We ran HSE06@PBE on O4Pb2Sn (I4/mmm, tetragonal) and found that its calculated lowest direct bandgap is 3.206 eV.